Simulation summary

Formula; Space group; System; Theory; Remark; Result
a-Al2O3 with a surface OH coverage of 7.2 per nm²; -; "reaction O-[C4H12NSi]* + Hf(NMe2)4 → O-Hf(NMe2)3* + [C4H12NSi]NMe2 (Hf(NMe2)4 = tetrakis(dimethylamido)hafnium) at a full inhibitor layer of bis(dimethylamino)dimethylsilane (bound by SiMe2(NMe2)2 + H* → SiC4H12N* + C2H7N; 1.8 per nm²), less one molecule per cell,, in-plane cell area 1.11 nm², pressure of the gas 10 Pa"; transition-state theory on HSE06-D3(BJ)//r2SCAN+rVV10; "not checked against measurements; crowded by its periodic images; from a constrained structure, not a true saddle; one patch of a glass that a learned potential made; the slab has a lower form; with estimated vibrations"; "log10 of the site-normalised net rate (s⁻¹) at 150 °C, parallel reactions not considered -8.6; log10 of the site-normalised net rate (s⁻¹) at 250 °C, parallel reactions not considered -8.0; log10 of the site-normalised net rate (s⁻¹) at 350 °C, parallel reactions not considered -7.5"
a free-standing (011) film of 8 cation layers cut from monoclinic (P21/c) Hf0.5Zr0.5O2; -; Hf and Zr in alternate planes, with 3 × (O replaced by NH) on each face per 38 Å² cell; r2SCAN+rVV10; "not checked against measurements; sensitive to the arrangement of H"; "mean length of the bonds from μ_3-NH to cations on the lower-vacuum-level face 2.30 Å; average Bader charge of NH bridging 3 cations on the termination with the lower vacuum level -1.25 e; mean length of the bonds from μ_2-NH2 to cations on the lower-vacuum-level face 2.31 Å; average Bader charge of NH2 bridging 2 cations on the termination with the lower vacuum level -0.63 e; average M–O_3c bond length at the lower-vacuum-level surface 2.12 Å; Bader charge averaged over O sites bound to 3 cations on the face of lower vacuum level -1.33 e"
Si(CH3)3(N(C(CH3)(NCH(CH3)2))(CH(CH3)2)) adsorbed on Cu(111); -; -; rev-vdW-DF2; -; "ΔZPVE on adsorption -0.03 eV; net QTAIM charge on the adsorbate -0.04 e; ΔΦ_ads at an area of 1.41 nm² per adsorbate -0.46 eV; upper end of the adsorbate's harmonic vibrational spectrum 3038 cm-1"
GaN; -; Ni_Ga center, charge -1, spin 1, about C1 symmetry, nucleus: Ga with 4 N at 1.90 to 1.96 Å, 3.15 Å from the atom with the most spin; HSE06; the isotropic part lacks core polarization; "⁶⁹Ga isotropic hyperfine coupling 13.6 MHz; b(⁶⁹Ga) (axial hf term, A∥ = a + 2b) 0.88 MHz"
Σ5 (310)[001] symmetric tilt grain boundary in bcc Mo; -; -; PBEsol; not checked against measurements; separation work 5.16 J/m²
the gas-phase dissociative ionization e⁻ + SnCl2(AsH3) → SnCl(AsH3) + Cl⁺ + 2 e⁻; -; -; ωB97M-V//ωB97X-D3(BJ); not checked against measurements; thermodynamic threshold (T = 0 K) 16.98 eV
α-cristobalite SiO2 (101) with silanol number α_OH = 4.9 nm⁻² (single silanols); -; "Zr atom (in C6H20HfN3O3Zr; bonded to 2 O and 3 N) of the adsorbed product of the step Hf-O-H* + Zr(NMe2)4 → Hf-O-Zr(NMe2)3* + HNMe2 (earlier: HfCl4 binds at O-H and loses Cl as HCl, then H2O replaces the grafted group's Cl with OH, releasing HCl (three times)), adsorbate coverage of 0.61 per nm²"; r2SCAN ΔSCF on r2SCAN+rVV10 geometries; "its lab check passed, but had no case like this; its calibration, in a metal, may not carry over; the product may have lower forms; less sure for a transition metal in a compound"; Zr 3d5/2 binding energy (referenced to the vacuum level of the adsorbate-free surface, calibrated to one measured line) 185.92 eV
InP; F-43m; in shear on (001) along [110], other stresses relaxed; RPBE; -; Cauchy shear stress at 35% shear strain 7.42 GPa
gas-phase dissociative ionization e⁻ + BMe2(OH) → BMe2⁺ + OH + 2 e⁻; -; -; PBE0-D3(BJ)//ωB97X-D3(BJ); not checked against measurements; thermodynamic threshold (T = 0 K) 12.27 eV
As2Se3; C2/m, monoclinic; Sb_As center, Wyckoff letter i, multiplicity 4, bonded to 3 Se, mean bond length 2.47 Å; DD-RSH-CAM; -; "shortest Sb–Se bond length, q = 0 2.59 Å; off-centre displacement of the Sb atom at charge 0 0.21 Å"
TiC; Fm-3m; dissolved Ru, rich limits set by the pure elements or spontaneous vacancies, ignoring other compounds; PBEsol on r2SCAN geometries; "the same calculation in r2SCAN missed its lab check; this route is in doubt"; "equilibrium E_a for Ti-vacancy-assisted diffusion from the ground-state site, Ti-rich 9.37 eV; equilibrium activation energy Q for diffusion via Ti vacancies in the C-rich limit, measured from its lowest-energy site 8.70 eV"
reaction Ir(hfac)* + O* → Ir(CF3C(O)CC(CF3)O)* + OH* on Ir(111); -; hfac: hexafluoroacetylacetonate; optB88-vdW//rev-vdW-DF2; this method puts whole depositions too far uphill; ΔE_r (each adsorbed species calculated separately) 0.38 eV
a-In–Ga–Zn–O with cation ratio In:Ga:Zn = 3:1:1; -; "O atom (bonded to 3 In; 3.45 Å from the defect) at an O vacancy (charge 0; the missing O was bonded to 4 In; nearest metals In at 1.9 Å, In at 2.0 Å, In at 2.6 Å, In at 2.6 Å and In at 3.6 Å)"; HSE06 on r2SCAN geometries; "such values missed their lab check; a learned potential made the glass"; ¹⁷O quadrupolar coupling constant C_Q 4.88 MHz
a stack of amorphous HfO2 on amorphous InGaZnO4; -; interface 1; r2SCAN; "one small model of the interface; the same calculation in HSE06 missed its lab check"; "valence band offset, VBM of amorphous InGaZnO4 minus VBM of amorphous HfO2 -0.18 eV; conduction band offset (CBO) of amorphous HfO2 relative to amorphous InGaZnO4, positive if the HfO2 CBM is higher 3.11 eV"
La-substituted Al0.75Sc0.25N in the layered hexagonal phase, kept flat, with La at 8.33% cation-site occupancy; -; pinned to the wurtzite polymorph's (0001) surface mesh, biaxial in-plane strain of +2%, cation disorder from a single Al32Sc12La4N48 SQS; r2SCAN+rVV10; not checked against measurements; "a-axis lattice parameter 3.358 Å; c-axis length 4.578 Å"
elementary step Ru(C2H5)(CO)* + * → Ru(CO)* + C2H5* on Ru(10-11); -; -; harmonic transition-state theory on rev-vdW-DF2; this method missed its lab check on barriers; "log₁₀ of the forward rate constant k_f (s⁻¹) at 200 °C 10.6; log₁₀ of the forward rate constant k_f (s⁻¹) at 300 °C 10.9; log₁₀ of the forward rate constant k_f (s⁻¹) at 400 °C 11.2; base-10 logarithm of the per-site reverse rate constant in s⁻¹ at 300 °C and unit coverages 9.4"
the gas-phase dissociation BrF3 → BrF2 + F; -; -; ωB97M-V//ωB97X-D3(BJ); not checked against measurements; BDE(0 K) 2.33 eV
hexagonal 2H-MoS2 (P63/mmc) with Mo sites 2% occupied by Ta (3.7×10²⁰ dopants/cm³); -; layered bulk, neutral dopants in a periodic supercell, undoped r2SCAN+rVV10 lattice parameters, without SOC; LAK on r2SCAN+rVV10 geometries; not checked against measurements; Fermi level position below the valence band maximum of the undoped host at the same hole concentration with a jellium background 0.243 eV
an extra Ru atom in amorphous La2Si2O7; -; charge +1, Fermi level at mid-gap, mean over cells' lowest sites; HSE06 on r2SCAN geometries; "not checked against measurements; a learned potential made the glass"; incorporation energy relative to an isolated Ru atom -2.77 eV
amorphous InGaZnO4 (cooled at 3 K/ps); -; O atom (bonded to 1 In and 3 Zn at 1.99 to 2.13 Å), defect-free, quenched sample 7; HSE06 on r2SCAN geometries; "such values missed their lab check; a learned potential made the glass"; ¹⁷O quadrupolar coupling constant C_Q 2.60 MHz
AlN; -; (O_N + B_Al) complex, charge -1, atom: Al with 1 O at 1.83 Å and 3 N at 1.87 to 1.88 Å, 1.8 Å from the defect; PBEsol ΔSCF on r2SCAN geometries; such values missed their lab check, which had only other elements; E_B(Al 2p) − E_B(Al 2p, perfect crystal) -0.02 eV
β-Si3N4(0001) with 6.0 NH2/nm² and 6.0 NH/nm²; -; "band of the rock of NH2 bonded to Si (mixed with the rock of CH3 bonded to Si; one mode per cell) at the reacting site after the step N-H* + SiMe3Cl → N-SiMe3* + HCl, cell covering 1.5 square nanometres"; r2SCAN+rVV10; the product may have lower forms; relative contribution of the named vibration to the band 47 %
the aqueous cleavage of the Si-O bond of Si(CH3)(OH)2-OSiH3 (a cluster model of a low-k organosilicate) by HF with H3PO4; -; 3 further explicit waters, etchant at 1 mol/L, its parts already together, associative path; ωB97M-V/C-PCM//B3LYP-D4; this method missed its lab check; "Gibbs energy change ΔG for forming the prereaction complex from the separated reactants at 25 °C 35.6 kJ mol⁻¹; G_rel of the Si–F bond-forming, H-transfer transition state TS1 (25 °C, zero at separated reactants) 84.3 kJ mol⁻¹; Gibbs free energy of the first intermediate (adduct) relative to the separated reactants at 25 °C 60.1 kJ mol⁻¹; ΔG of the second intermediate vs. separated reactants (adduct, 25 °C) 62.1 kJ mol⁻¹; ΔG of the product complex vs. separated reactants (25 °C) 24.8 kJ mol⁻¹"
gaseous Ti(OiPr)⁻; -; triplet, anion of: isopropoxotitanium; ωB97M-V//ωB97X-D3(BJ); the singlet is spin-contaminated, so the true gap is probably about twice this; singlet–triplet electronic energy gap (E_S − E_T) 0.40 eV
gaseous GaMe3; -; name: trimethylgallium (TMGa); binary-encounter-Bethe (BEB) theory on Hartree-Fock orbitals with an ωB97M-V threshold; not checked against measurements; "maximum total electron-impact ionization cross section 12.4 Å²; incident electron energy at maximum ionization cross section 72 eV"
Si(100)-(2×1), with one NH2 and one H on each dimer, and every NH2 on the same side of the row; -; "band of the antisymmetric Si-C stretch of CH3 bonded to Si (mixed with the rock of CH3 bonded to Si; 2 modes per cell) at the reacting site after the step N-H* + SiMe3(NMe2) → N-SiMe3* + HNMe2, 1.2 nm² cell"; r2SCAN+rVV10; "not checked against measurements; this method's intensities are noisy on Si and Ge, and weak ones by twofold or more; the product may have lower forms"; absolute IR intensity A per cell (E-field perpendicular to the surface) 0.9 km/mol
ZrCp(NMe2)3 adsorbed on hydroxylated monoclinic ZrO2(-111), with 4.5 bridging OH per nm²; -; 0.75 intact molecules per nm²; RPBE-D3//r2SCAN+rVV10; not checked against measurements; E_ad (negative values indicate attraction to the surface) -1.38 eV
aqueous half-reaction [VOF3(H2O)2] + e⁻ ⇌ [VOF3(H2O)]⁻ + H2O; -; -; ωB97M-V/C-PCM//B3LYP-D4 with no outer waters and a literature proton hydration energy; the same calculation in ωB97M-V/SMD missed its lab check; standard potential E° vs. SHE 1.24 V
gas-phase dissociative electron attachment e⁻ + TiF3(NMe2) → TiF2(NMe2) + F⁻; -; -; r2SCAN-D4//ωB97X-D3(BJ); not checked against measurements; thermodynamic threshold (T = 0 K) 2.78 eV
free-standing (001) slab of polar orthorhombic (Pca21) HfO2 with 4 cation layers; -; polar along c, each face carrying 2 H2O per 26 Å² surface cell; r2SCAN on r2SCAN+rVV10 geometries; "not checked against measurements; includes the effect of the field from its faces' net charge; it may have no barrier to the lower form; only metastable"; "slab energy in excess of the bulk crystal and free H2O at 0 K, divided by the total area of both surfaces 0.011 J/m²; energy with respect to the bulk monoclinic (P21/c) phase and isolated H2O at 0 K 66.3 meV per cation"
a-In–Ga–Zn–O with cation ratio In:Ga:Zn = 1:3:6; -; O atom (bonded to 1 In and 2 Ga at 1.88 to 2.13 Å), pristine, quenched model 1; r2SCAN; "such values missed their lab check; a learned potential made the glass"; "¹⁷O quadrupolar coupling constant C_Q 5.37 MHz; EFG asymmetry parameter η 0.23"
Au adatom on a free-standing 1T-HfSe2 monolayer containing a single top-layer Se vacancy; -; -; RPBE on r2SCAN+rVV10 geometries; not checked against measurements; "out-of-plane diffusion barrier across the sheet from the top side, from the landing site 3.25 eV; activation energy for passing through the sheet from below, starting from the landing site 0.78 eV"